DFT results

[r2SCAN+rVV10+SOC] trigonal Nb5Ta3C4 [P3m1], W_Ta (site 1 of 3), substituted fraction x = 1/12 (remark: doubtful: it includes the strain energy of another functional's geometry): substitutional energy = 1.01 eV
[DFT-HSE06] TaMoN [Cm]: calculated electronic band gap = 0.00 eV
[PBEsol+DMFT] monoclinic FeNaGe2O6 [C2/c] (remark: not the ground state): largest persistent d-electron local moment in the paramagnet = 4.723 μB, max. instantaneous d moment = 4.749 μB
[DFT-PBEsol] triclinic KSO4 [P-1], F_O (site 4 of 4), substituted fraction x = 1/16: total magnetization of the cell = 1 μB, maximum local spin moment = 0.348 μB
[MS-PBEl] Li2ZnSi [P63/mmc], (0001) surface, 12.2 Å film: mean density of states in a window of roughly ±0.2 eV centred on E_F = 0.088 states/eV per atom
[DFT-PBEsol] tetragonal Pd4Ni3Cu3Rh2 [I4/mmm]: ρ_calc = 10.91 g/cc, mean NN distance = 2.585 Å, lattice constant a = 3.763 Å, length of lattice vector c = 21.45 Å, average distance between Ni and its 12 nearest neighbours = 2.617 Å, average distance between Cu and its 12 nearest neighbours = 2.617 Å
[SG4] kawazulite (Bi2Te2Se), Zr_Bi, substituted fraction x = 1/14 (remark: doubtful: it includes the strain energy of another functional's geometry): substitutional energy = -1.49 eV
[PET-MAD-S 1.6 (machine-learned potential)] orthorhombic Al8W3Mo3 [Amm2]: atomic volume = 15.2 Å³ per atom
[HSE06+D3] monoclinic Mn2PbI6 [C2/m], ultrathin sheet, layer number N = 1: calculated electronic band gap = 3.66 eV
[DFT (LDA)] orthorhombic Hg4MgSeTe4 [Imm2]: calculated electronic band gap = 0.00 eV
[DFT-PBEsol] monoclinic Zr3C2O(010) slab [C2/m], d_slab = 9.8 Å: surface energy σ = 2.46 J/m²
[DFT-PBEsol] cubic PtCaSi(001) slab [P213], d_slab = 6.3 Å: surface energy σ = 1.38 J/m²
[r2SCAN+D3(BJ)] TiS2 [R3m]: lattice constant a = 3.329 Å, length of lattice vector c = 17.92 Å, ρ_calc = 3.243 g/cc, mean NN distance = 2.434 Å, average layer-to-layer distance = 5.973 Å; vs observed: TiS2 (P-3m1): density = 3.28 g/cm³
[r2SCAN+rVV10] D024 Pd3Ti [P63/mmc]: mean density of states in a window of roughly ±0.4 eV centred on E_F = 0.436 states/eV per atom
[r2SCAN+SOC] monoclinic ZrSi2 [C2/c], Sn_Zr, substituted fraction x = 1/10: mean density of states in a window of roughly ±0.4 eV centred on E_F = 0.237 states/eV per atom
[DFT-HSE06] Ta7Mo [P2/m], neutral Mo-on-Ta antisite (site 2 of 4), 32-atom cell: mean density of states in a window of roughly ±0.4 eV centred on E_F = 0.927 states/eV per atom
[PBEsol+DMFT] tetragonal Co8Mo [I4/mmm]: largest persistent d-electron local moment in the paramagnet = 0.475 μB, max. instantaneous d moment = 1.763 μB, mass enhancement m*/m = 1.808
[DFT-HSE06] trigonal SnLiRbCl6 [P312]: formation energy per atom = -1.49 eV/atom
[r2SCAN+D3(BJ)] 1T-NbS2, Zn_Nb, with 25% zinc: lattice constant a = 3.462 Å, length of lattice vector c = 5.763 Å, mean dopant–neighbour distance over the 6 closest atoms = 2.491 Å, change in average atomic volume = 3.627 %
[PET-OMat-S (machine-learned potential)] rhombohedral BiKTe2(10-10) slab [R-3m], d_slab = 3.9 Å: surface energy σ = 0.30 J/m²
[DFT (LDA)] Ga3AlPN2As [Pm]: calculated electronic band gap = 0.00 eV
[AM05] orthorhombic Ga3NPAs(010) slab [Imm2], d_slab = 5.5 Å (remark: doubtful: it includes the strain energy of another functional's geometry): surface energy σ = 0.80 J/m²
[SG4] hexagonal AlZnMg6 [P-6m2], neutral Al_Zn, 48-atom supercell, elemental reference states: defect formation energy = 0.16 eV
[DFT-r2SCAN] MnAlGe [Pnma], (100) surface, 12.4 Å film: surface energy σ = 1.49 J/m²